r²SCAN with spin–orbit coupling + Boltzmann transport with a constant mean free path gives beta-Pt3Nb (r2SCAN-relaxed structure, a < b < c) (remark: the same calculation in r2SCAN missed its lab check; the mean Hall coefficient's sign depends on the scattering that is assumed; so anisotropic that a polycrystal's value can lie far from the mean) a 295 K ordinary Hall coeff. (low field, avg. over directions, − for electrons, + for holes) of -4.57 ×10⁻¹⁰ m³/C.